BaSr₂Mn₂O₈ (R3m, no. 160); LDA+U (remark: doubtful: it includes the strain energy of another functional's geometry); enthalpy of mixing ΔH_mix from the R3̄m end members Ba₃Mn₂O₈ and Sr₃Mn₂O₈ 20.23 meV/atom